Crystal, Symmetry, System, Theory, Remark, Result
2H-tungsten diselenide, P6₃/mmc, Liᵢ, r2SCAN+rVV10 with HSE06 band edges, a lower state may be missing, "maximum stable charge state, q_max 1 e; lower limit of the stable charge states 0.00 e"
glassy InGaZnO₄, -, "Zn atom (bonded to 4 O; 3.44 Å from the defect) at interstitial H (charge -1; as H on metal; nearest metals Zn at 1.6 Å, Zn at 1.7 Å, Zn at 3.0 Å, Ga at 3.1 Å and Zn at 3.2 Å)", HSE06 on r2SCAN geometries, such values missed their lab check; a learned potential made the glass; usually not the lowest form at this charge, ⁶⁷Zn quadrupolar coupling constant C_Q -20.1 MHz
amorphous indium gallium zinc oxide with an atomic ratio of In:Ga:Zn = 4:2:3, -, "Ga atom (bonded to 4 O at 1.84 to 1.90 Å) (the higher in coupling of 2 such), pristine structure from quench run 1", HSE06 on r2SCAN geometries, such values missed their lab check; a learned potential made the glass, NQCC C_Q for Ga-71 -13.6 MHz
the gas-phase reaction Al(CH2CHCH2)I2 → Al(CH2CHCH)I + HI, -, -, PBE0-D3(BJ), not checked against measurements, molar reaction enthalpy at 298 K 237.4 kJ mol⁻¹; ΔS at 298 K and 1 bar 133 J/(mol K)
reaction Cu(dmap)2* → Cu(dmap)* + dmap* on Al-terminated θ-CuAl2(001) precovered with 3.8 CH3 per nm², -, "1.83 nm² cell, dmap: 1-dimethylamino-2-propoxide", rev-vdW-DF2, "this method missed its lab check on clean surfaces' barriers; the saddle has no imaginary mode on a rigid slab; the surface itself rearranges; the layer rearranges into a higher form than its reference, and a lower one may exist; the search may have missed a lower arrangement of the layer; it binds differently on the clean surface", ΔETS relative to the clean surface (gas-phase reference for both) -0.01 eV
breaking of the silicon-silicon bond in Si(SiH₃)₂F-SiH₃ (a molecular model of silicon) by the OH⁻ ion in water, -, "1 M etchant, 3 more waters treated explicitly, associative channel", PBE0-D3(BJ)/SMD//B3LYP-D4, "this method missed its lab check; the change with temperature is unreliable; rough, as its top isn't a saddle", log10 of the Eyring rate constant per bond (s⁻¹) at 80 °C and 1 M etchant 8.1
SrTiO₃ (perovskite), -, "single-domain I4/mcm phase at 0 K, strain fixed at the stress-free geometry, pseudocubic a ≤ b ≤ c", LDA, the same calculation in r2SCAN+rVV10 missed its lab check; functionals disagree on whether it's polar; the soft mode is very sensitive to the pseudopotentials; omits the quantum motion that keeps real SrTiO3 non-polar, orientationally averaged static dielectric constant 650; εa(0) 730; static permittivity εb 730; total (ionic + electronic) dielectric constant in the c direction 500
hydrogenated amorphous silicon carbon nitride (SiCN:H) with 39 at.% H (model composition Si₃₆N₂₂C₂₈H₅₄), -, "reaction Si-C + CH3OH → Si-OCH3 + H-C of one molecule with one Si-C bond, at one 1.96 Å Si–C linkage selected for a low-energy saddle point, target Si bonded to 1 N and 3 C, leaving C to 1 H and 3 Si, with Si–C–X angles of 102°, 111° and 121°", r2SCAN+rVV10, the glass is a bond-switching model, change in zero-point energy on forming the prereaction complex from the gas-phase molecule and the empty glass 0.07 eV; ΔE_ZPE at the TS (vs. free gas + empty glass) 0.04 eV; zero-point contribution to the energy of reaction (referenced to the isolated molecule and pristine glass) 0.10 eV
F⁻-assisted hydrolysis of the Si–N bond in the silicon nitride cluster model Si(NH₂)₃-N(SiH₃)₂ in aqueous solution, -, "1 M etchant, 3 more waters treated explicitly, associative channel", LC-ωPBE-D3(BJ)/SMD//B3LYP-D4, this method missed its lab check; ωB97M-V's Si-N barriers are far below those from measured etch rates, ΔG‡ at 25 °C (maximum rise in G from the reactants or any prior minimum) 87.2 kJ mol⁻¹; log10 of the Eyring rate constant per bond (s⁻¹) at 25 °C and 1 M etchant -2.5
"AlN(0001), with NH2 on three in four of the top Al atoms and NH3 on the rest", -, "tetrakis(dimethylamido)hafnium adsorbed, 1.00 nm² cell", transition-state theory on r2SCAN+rVV10, not checked against measurements; the polar slab has an unscreened field, log10(k_des/s⁻¹) for molecular desorption at 150 °C 11.8
the reactant complex of the gas-phase insertion TiF4 + SiF2 → Ti(SiF3)F3, -, singlet, PW6B95-D3(BJ)//ωB97X-D3(BJ), not checked against measurements, ΔH(298 K) relative to separated reactants -26.4 kJ mol⁻¹
OH-terminated α-Al₂O₃(0001) with 15.3 bridging OH nm⁻², -, "band of the symmetric C-H stretch of CH3 bonded to Si (3 modes per cell) at the reacting site after the step O-H* + SiMe3Cl → O-SiMe3* + HCl, 1.4 nm² supercell", rev-vdW-DF2, the product may have lower forms, average length of the stretching bonds 1.104 Å